First-principles data

ScCoCa<sub>3</sub>O<sub>6</sub> in R-3c | GW (G0W0@r2SCAN) | computed band gap: 3.73 eV
KNiPaS4 in P-1 | DFT-HSE06 | computed band gap: 2.14 eV